First-principles data

[one-shot HSE06 on r2SCAN+rVV10 orbitals and geometries] vacuum-separated ZrO2 (210) slab containing 8 cation planes and constructed from the antipolar orthorhombic structure (space group Pbca), planes indexed using lattice constants 10.1, 5.3, 5.1 Å, after adsorption of 6 H2O on each face of the 74 Å² cell (remark: the same calculation in r2SCAN+rVV10 missed its lab check): surface energy σ (mean of both faces, relative to the crystal and free H2O at 0 K) = -0.23 J/m², E_ads per H2O on the clean slab (negative if exothermic) = -1.334 eV
[HSE06 on r2SCAN+rVV10 geometries] a free-standing (010) film of 2 cation layers cut from polar orthorhombic (Pca21) Hf0.5Zr0.5O2, polar axis c, Hf and Zr in alternate planes, with 2 H2O taken up on each face per 27 Å² cell (remark: the same calculation in r2SCAN+rVV10 missed its lab check): surface energy σ (mean of both faces, relative to the crystal and free H2O at 0 K) = -0.06 J/m²